DFT results

At the HSE06 on r²SCAN geometries level, an O atom (bonded to 1 In and 2 Ga; 3.57 Å from the defect) at interstitial H (charge +1; as a hydroxyl; nearest metals Zn at 2.4 Å, In at 2.5 Å, In at 2.8 Å, Ga at 2.9 Å and Zn at 2.9 Å) in amorphous phase of In-Ga-Zn-O with 1:3:2 cation stoichiometry (remark: such values missed their lab check; a learned potential made the glass; the sign means little, as η is near 1) shows a quadrupole coupling C_Q of ¹⁷O of -4.08 MHz.

At the PBEsol level, Zr-alloyed anatase TiO2 with 3 Zr on the Ti sublattice per 8 formula units (stress-free P2 structure, one SQS configuration, indexed on the ideal anatase cell with a ≤ b, 0 K single-domain value at constant strain) (remark: the same calculation in r2SCAN+rVV10 missed its lab check; a very soft mode makes the permittivity uncertain along one axis; the cell is polar, so this may be a frozen ferroelectric's response) shows a mean static permittivity of 84.1, a static permittivity along a of 110, a static permittivity along b of 110 and a static permittivity along c of 32.0.

According to LDA, Hf0.5Zr0.5O2 + 6.25 at.% Y (cation basis), orthorhombic Pbca, antipolar, with 1.56% of O sites empty to balance the dopant charge (Hf15Zr15Y2O63 SQS supercell, one configuration, matched to the polar phase's (001) plane at -1% biaxial strain, own lowest-energy orientation) (remark: not checked against measurements) has an energy relative to the polar Pca21 film of -15.8 meV per formula unit.

At the PBEsol level, FE-phase HfO2 (Pca21) with [Al] = 6.25% of cation sites, compensating [V_O] = 1.56% of O sites and the dopants filling consecutive cation c-planes one by one (relaxed lattice, Hf30Al2O63 simulation cell) (remark: not checked against measurements) shows a lattice constant a of 5.217 Å, a lattice constant b of 5.005 Å and a lattice constant c of 5.033 Å.

According to r²SCAN-D4//ωB97X-D3(BJ), the gas-phase ion-pair formation e⁻ + Co(allyl) → Co⁺ + allyl⁻ + e⁻ (remark: not checked against measurements) has a thermochemical threshold energy at 0 K of 9.47 eV.

At the ωB97M-V//ωB97X-D3(BJ) level, the gas-phase dissociative electron attachment e⁻ + MgBr2 → MgBr⁻ + Br (remark: not checked against measurements) shows a thermochemical threshold energy at 0 K of 2.39 eV.

At the r²SCAN+rVV10 level, wurtzite GaN co-doped with Ca (16.7% of cation sites) and Ta (8.33% of cation sites) (stress-free, single Ga36Ca8Ta4N48 special quasirandom structure, collective polarization reversal through the hexagonal-BN-like intermediate) shows a volume per cation site (at the transition state) of 24.00 Å³, a c/a ratio (at the transition state) of 1.333 and a computed band gap (at the transition state) of 1.59 eV.

At the scalar-relativistic r²SCAN level, an isolated system of one neutral palladium atom and one neutral lanthanum atom (lowest-energy electronic state found) shows a highest occupied orbital energy (1.4 Å apart) of -2.66 eV, a highest occupied orbital energy (1.5 Å apart) of -2.65 eV, a highest occupied orbital energy (1.6 Å apart) of -2.61 eV, a highest occupied orbital energy (1.8 Å apart) of -3.03 eV, a highest occupied orbital energy (2 Å apart) of -3.08 eV and a highest occupied orbital energy (2.2 Å apart) of -3.13 eV.

At the LDA level, w-AlN:Sc with Sc at 33.3% of cation sites (biaxially strained (-1%) (0001) film, single Al32Sc16N48 SQS, coherent polarization reversal through the layered hexagonal phase) shows a spontaneous polarization (half the charge switched along c) of 116.3 μC/cm².

At the rev-vdW-DF2 level, Ni(CH2CHCH2)* dissociation to Ni(CH2CHCH)* + H* on Ni-terminated δ-Ni2Si(100) (cell axes ordered b < a < c) (remark: this method puts whole depositions too far uphill) shows a reaction energy (each species adsorbed separately) of 0.53 eV.

At the LAK ΔSCF on r²SCAN geometries level, a Ti atom (bonded to 1 O at 1.95 Å, 4 N at 2.04 to 2.26 Å and 1 C at 2.08 Å; bonded to the added C; in the electrode's outer plane) at C on N's site (in the electrode's outer plane) in a stack of TiN(001)/m-HfO2(010)/TiN(001) stack with 3.7 extra O atoms per nm² (remark: atoms' shifts narrowly missed their lab check; one small model of the interface) shows a core-level Ti 2p3/2 binding energy (from the Fermi level, calibrated to one measured line) of 455.71 eV and a core-level Ti 2p binding-energy shift (relative to the mean line inside the electrode without the defect) of 0.87 eV.

According to r2SCAN, a (11-20)-oriented surface of aluminum nitride (AlN) (P6_3mc, No. 186) (Al atom 0.17 Å beneath the top atom of a 18.6 Å wurtzite slab, relaxed with 1×1 periodicity, cleaved between layers separated by 1.55 Å, Al and N exposed on each face) has an outward displacement from the bulk site of -0.19 Å, a lateral displacement from the bulk site of 0.19 Å, a Bader charge of 2.35 e and a shortest Al-N distance of 1.782 Å.